Calculated properties

When purple plague (AuAl2) (space group Fm-3m) is calculated with PET-OMat-S (machine-learned potential), the lowest optical phonon at the zone centre (negative if imaginary) is 203.1 cm⁻¹.
We ran MACE-MPA-0 (machine-learned potential) on BCo2Pd (space group Pnma, No. 62) and found that its lowest optical phonon at the zone centre (negative if imaginary) is 61.34 cm⁻¹.
We ran PET-OMat-S (machine-learned potential) on GaN6Sc5 (space group P-6m2, No. 187) and found that its lowest optical phonon at the zone centre (negative if imaginary) is 122.8 cm⁻¹.
We ran LDA on hexagonal Ag2O (space group P-3m1, No. 164) ((0001)-plane biaxial strain: +1.5%) and found that its lowest optical phonon at the zone centre (negative if imaginary) is 138.6 cm⁻¹.